We ran r²SCAN on a neutral Ar interstitial in MgZr2Al (P4/mmm) (36-atom cell, from the pure elements) and found that its E_form is 5.6 eV.

We ran HSE06 on a neutral C interstitial in LaIrCoP2 (I-4m2) (25-atom cell, from the pure elements) (remark: doubtful: it includes the strain energy of another functional's geometry) and found that its E_form is 0.4 eV.

We ran r²SCAN on a neutral Sc antisite on the Hf site (ScHf) (site 1 of 3) in ScHf5N6 (C2/m) (36-site supercell, all Δμ = 0 relative to the elemental phases) (remark: doubtful) and found that its E_form is -1.1 eV.

We ran HSE06 on a neutral Zr antisite on the Fe site (ZrFe) in Zr2FeAl3 (R-3m) (24-site supercell, all Δμ = 0 relative to the elemental phases) (remark: doubtful: it includes the strain energy of another functional's geometry) and found that its E_form is 0.7 eV.

When a neutral Mo vacancy in TaWMo2 (P4/mmm) (32-atom cell, from the pure elements) is calculated with HSE06 (remark: doubtful: it includes the strain energy of another functional's geometry), the E_form is 4.4 eV.

We ran PET-MAD-S 1.6 (machine-learned potential) on a neutral Cu antisite on the In site (CuIn) in InCu3O2 (Ibam) (36-site supercell, all Δμ = 0 relative to the elemental phases) and found that its E_form is 0.6 eV.

We ran HSE06 on a neutral Ar interstitial in BaIrAlO6 (P312) (54-atom cell, from the pure elements) (remark: doubtful: it includes the strain energy of another functional's geometry) and found that its E_form is 2.8 eV.

We ran PBEsol on a neutral Se antisite on the As site (SeAs) in a sheet of MnAsSe4 (36-site supercell, all Δμ = 0 relative to the elemental phases) and found that its E_form is 0.6 eV.

We ran HSE06 on a neutral Ga antisite on the Al site (GaAl) (site 3 of 3) in InGa2Al3Sb6 (Pm) (48-site supercell, all Δμ = 0 relative to the elemental phases) (remark: doubtful: it includes the strain energy of another functional's geometry) and found that its E_form is 0.1 eV.

When the neutral Se vacancy (VSe) (site 4 of 5) in Pb2Sn4Se5Te (P3m1) (36-site supercell, all Δμ = 0 relative to the elemental phases) is calculated with PBEsol, the E_form is 2.0 eV.

When the neutral Mg vacancy (VMg) in MgMnO2 (C2/m) (32-site supercell, all Δμ = 0 relative to the elemental phases) is calculated with r²SCAN (remark: doubtful), the E_form is 3.5 eV.

We ran HSE06 on the neutral O vacancy (VO) in Ba2YAuO6 (Fm-3m) (40-site supercell, all Δμ = 0 relative to the elemental phases) (remark: doubtful: it includes the strain energy of another functional's geometry) and found that its E_form is 1.2 eV.

We ran MS-PBEl on a neutral Mg antisite on the Th site (MgTh) in C15 Mg2Th (24-atom cell, Mg-rich growth conditions) (remark: doubtful: it includes the strain energy of another functional's geometry) and found that its E_form is 0.2 eV.

When a neutral Pt vacancy in Ca3YPt4 (I4/mmm) (32-atom cell, from the pure elements) is calculated with PBEsol, the E_form is 1.4 eV.

When a neutral In antisite on the Ga site (InGa) (site 1 of 2) in InGaN2 (Amm2) (32-site supercell, all Δμ = 0 relative to the elemental phases) is calculated with PET-OMat-S+D3(BJ) (machine-learned potential), the E_form is 1.1 eV.

We ran SevenNet-l3i5+D3(BJ) (machine-learned potential) on a neutral S antisite on the Mo site (SMo) in W3MoS8 (P-6m2) (48-site supercell, all Δμ = 0 relative to the elemental phases) and found that its E_form is 5.4 eV.

We ran r2SCAN+rVV10 on the neutral O vacancy (VO) (next to 1 Fe) in YFe2O4 (C2/m) (28-site supercell, all Δμ = 0 relative to the elemental phases) (remark: doubtful: it includes the strain energy of another functional's geometry) and found that its E_form is 4.2 eV.

We ran PBEsol on a neutral Co-on-Te antisite in La6CoTe2 (P31m) (27-atom cell, from the pure elements) and found that its E_form is 4.5 eV.

When a neutral In-on-Au antisite in NiAuIn4 (P4/mmm) (24-atom cell, from the pure elements) is calculated with HSE06 (remark: doubtful: it includes the strain energy of another functional's geometry), the E_form is 1.2 eV.

When a neutral Sn antisite on the Pb site (SnPb) in Rb4Zn2PbSn (Amm2) (32-site supercell, all Δμ = 0 relative to the elemental phases) is calculated with r2SCAN+rVV10, the E_form is -0.2 eV.

When the neutral Cu vacancy (VCu) in RhPtCu2 (P4/mmm) (32-site supercell, all Δμ = 0 relative to the elemental phases) is calculated with PET-OMat-S (machine-learned potential), the E_form is 1.4 eV.

We ran SevenNet-l3i5 (machine-learned potential) on a neutral Mn interstitial in VMn2Se3 (Pm) (24-atom cell, from the pure elements) (remark: doubtful: it includes the strain energy of another functional's geometry) and found that its E_form is 0.4 eV.

When a neutral Bi-on-Sr antisite (site 3 of 3) in Sr7Bi3O2 (I4/mmm) (24-atom cell, from the pure elements) is calculated with HSE06 (remark: doubtful: it includes the strain energy of another functional's geometry), the E_form is 1.9 eV.

When a neutral Bi vacancy in Ba4BiTeO (P21/m) (28-atom cell, from the pure elements) is calculated with GAM (remark: doubtful: it includes the strain energy of another functional's geometry), the E_form is 2.2 eV.

When a neutral Hf-on-Mn antisite in Hf4MnFe3 (P4/mmm) (32-atom cell, from the pure elements) is calculated with r²SCAN (remark: doubtful: it includes the strain energy of another functional's geometry), the E_form is 2.4 eV.

We ran PBEsol on a neutral Ir antisite on the Ta site (IrTa) in ZrTa2Ir9 (P4/mmm) (24-site supercell, all Δμ = 0 relative to the elemental phases) and found that its E_form is 3.6 eV.

When neutral interstitial La (La_i) in La2YPt2 (P4/mbm) (30-site supercell, all Δμ = 0 relative to the elemental phases) is calculated with r²SCAN, the E_form is 3.1 eV.

We ran BEEF-vdW on a neutral vanadium antisite on the Si site (next to 5 Si, 2 Ti and 3 V) in Ti2VSi6 (C222) (36-site supercell, all Δμ = 0 relative to the elemental phases) (remark: doubtful: it includes the strain energy of another functional's geometry) and found that its E_form is 1.4 eV.

When the neutral Ni vacancy (VNi) (7-fold site) in SrNi3Si2 (P6_3/mmc) (36-site supercell, all Δμ = 0 relative to the elemental phases) is calculated with PET-OMat-S (machine-learned potential), the E_form is 1.3 eV.

When a neutral Mn interstitial in Mn2Cl2BrI (Cm) (24-atom cell, from the pure elements) is calculated with MACE-MPA-0 (machine-learned potential) (remark: doubtful: it includes the strain energy of another functional's geometry), the E_form is 2.5 eV.

When the neutral Ni vacancy (VNi) (6-fold site) in Ni2AgAl3 (P3m1) (24-site supercell, all Δμ = 0 relative to the elemental phases) is calculated with SevenNet-l3i5 (machine-learned potential), the E_form is 1.1 eV.

When a neutral Cd-on-Se antisite (next to 2 Cd and 4 Sn) in CdSn4Se5 (I4) (30-atom cell, from the pure elements) is calculated with PBEsol, the E_form is 1.9 eV.